compound; space group; system; theory; result
MnSe₄TiV; No. 1; Ti-site Cd, 1 in 4; DFT-HSE06; "length of lattice vector a 3.711 Å; b-axis lattice constant 6.433 Å; cell parameter along the c axis 7.142 Å; ⟨d⟩ from the doped site to its 6 NNs 2.769 Å; relative change in volume per atom 2.575 %"
Cd₃PbSe₂Te₂; No. 8; Se-site P (4-fold site), 1 in 8; DFT-r2SCAN; "length of lattice vector a 16.61 Å; b-axis lattice constant 4.482 Å; cell parameter along the c axis 7.730 Å; ⟨d⟩ from the doped site to its 4 NNs 2.568 Å; relative change in volume per atom -0.017 %"
As₂CaSrZn; No. 36; As-site Si (6-fold site), 1 in 12; DFT-r2SCAN; "length of lattice vector a 4.286 Å; b-axis lattice constant 16.61 Å; cell parameter along the c axis 7.047 Å; ⟨d⟩ from the doped site to its 2 NNs 2.442 Å; relative change in volume per atom -0.028 %"
rock-salt BaO; Fm-3m; Mg substituting for Ba, 1 in 16; DFT-PBEsol; "length of lattice vector a 5.461 Å; ⟨d⟩ from the doped site to its 6 NNs 2.663 Å; relative change in volume per atom -1.564 %"
GeIn₂La₃; -; (101̄0) surface slab, about 9 Å thick (on the ordered crystal's own axes); DFT-PBEsol; "length of lattice vector a 5.377 Å; b-axis lattice constant 6.670 Å; mean nearest-neighbour distance 3.108 Å; thickness between the outermost atoms 7.614 Å"
AlGa₃Se₄; No. 156; Al-site In (site 2 of 2), 25% In; HSE06+D3; "length of lattice vector a 3.769 Å; ⟨d⟩ from the doped site to its 4 NNs 2.590 Å; relative change in volume per atom 0.907 %"
AsB₄PSb₂; No. 160; As-site Te, 1 in 4; DFT-r2SCAN; "length of lattice vector a 3.540 Å; cell parameter along the c axis 34.61 Å; ⟨d⟩ from the doped site to its 4 NNs 2.276 Å; relative change in volume per atom 1.889 %"
Al5PSb2As2; P1; S substituting for Sb (site 1 of 2), 1 in 6; DFT-r2SCAN; "length of lattice vector a 4.078 Å; b-axis lattice constant 5.806 Å; cell parameter along the c axis 10.80 Å; ⟨d⟩ from the doped site to its 4 NNs 2.469 Å; relative change in volume per atom -2.648 %"
GaIn₇S₃Se₅; No. 156; S-site P (site 3 of 3), 1 in 12; r²SCAN+D3(BJ); "length of lattice vector a 3.940 Å; cell parameter along the c axis 33.05 Å; ⟨d⟩ from the doped site to its 3 NNs 2.502 Å; relative change in volume per atom -0.047 %"
cation-ordered wurtzite N₄WZn₃; -; W-site Ta, 1 in 4; DFT-r2SCAN; "length of lattice vector a 6.523 Å; b-axis lattice constant 5.645 Å; cell parameter along the c axis 5.315 Å; ⟨d⟩ from the doped site to its 4 NNs 1.942 Å; relative change in volume per atom 0.461 %"
Ge7Si; Pm; P substituting for Ge (site 7 of 7), 1 in 28; DFT-r2SCAN; "length of lattice vector a 6.546 Å; b-axis lattice constant 3.981 Å; cell parameter along the c axis 6.863 Å; ⟨d⟩ from the doped site to its 4 NNs 2.402 Å; relative change in volume per atom -0.226 %"
Bi₂GaLa; No. 191; Bi-site Ge (next to 4 Bi and 4 La), 1 in 24; DFT-r2SCAN; "length of lattice vector a 13.64 Å; cell parameter along the c axis 4.382 Å; ⟨d⟩ from the doped site to its 8 NNs 3.257 Å; relative change in volume per atom -0.837 %"